DFT results

Q: What does r²SCAN give for CsCl-type TmCd [No. 221]?
A: The temperature coefficient of resistivity at room temperature is 0.34 % per K, the ρ(77 K) is 4.3 micro-ohm cm, the lowest 8 nm nanowire resistivity among the three axes at room temperature is 31 micro-ohm cm, the 300 K current-weighted mean free path of conduction electrons is 6.1 nm, the τ_Drude (300 K) is 10 fs and the electronic contribution to the thermal conductivity at room temperature (Wiedemann–Franz law) is 35 W/m·K.

Q: What does r²SCAN give for Zr3GeN [No. 63]?
A: The temperature coefficient of resistivity at room temperature is 0.39 % per K, the ρ(77 K) is 4.2 micro-ohm cm, the lowest 8 nm nanowire resistivity among the three axes at room temperature is 29 micro-ohm cm, the 300 K current-weighted mean free path of conduction electrons is 5.6 nm, the τ_Drude (300 K) is 13 fs and the electronic contribution to the thermal conductivity at room temperature (Wiedemann–Franz law) is 20 W/m·K.

Task: estimate the r²SCAN result for Mg5Ga2 intermetallic [No. 72].
Answer: temperature coefficient of resistivity at room temperature 0.36 % per K, ρ(77 K) 2.7 micro-ohm cm, lowest 8 nm nanowire resistivity among the three axes at room temperature 32 micro-ohm cm, 300 K current-weighted mean free path of conduction electrons 10 nm, τ_Drude (300 K) 11 fs and electronic contribution to the thermal conductivity at room temperature (Wiedemann–Franz law) 44 W/m·K

Q: What does r²SCAN give for Pt2CuAl intermetallic [No. 123]?
A: The temperature coefficient of resistivity at room temperature is 0.35 % per K, the ρ(77 K) is 2.1 micro-ohm cm, the lowest 8 nm nanowire resistivity among the three axes at room temperature is 27 micro-ohm cm, the 300 K current-weighted mean free path of conduction electrons is 20 nm, the τ_Drude (300 K) is 23 fs and the electronic contribution to the thermal conductivity at room temperature (Wiedemann–Franz law) is 66 W/m·K.